DFT results

Sr2YPd3Sb4 [P-4m2] by r2SCAN+rVV10 => imaginary dielectric function ε_2 (interband only) at 0.5 eV 20, imaginary dielectric function ε_2 (interband only) at 0.75 eV 11, imaginary dielectric function ε_2 (interband only) at 1 eV 12, imaginary dielectric function ε_2 (interband only) at 1.25 eV 11, imaginary dielectric function ε_2 (interband only) at 1.5 eV 9.1, imaginary dielectric function ε_2 (interband only) at 2 eV 8.6
BaPdPtGe2 [I-4m2] by r²SCAN => optical reflectivity R at 450 nm 37 %, optical reflectivity R at 550 nm 55 %, optical reflectivity R at 633 nm 63 %, optical reflectivity R at 650 nm 61 %
Y5Co2Au2 [P-1] by r²SCAN => density of states at the Fermi level with spin-orbit coupling 0.76 per eV per atom
Ba6PdPtIn [P312] by r²SCAN => ΔE_f -0.48 eV atom⁻¹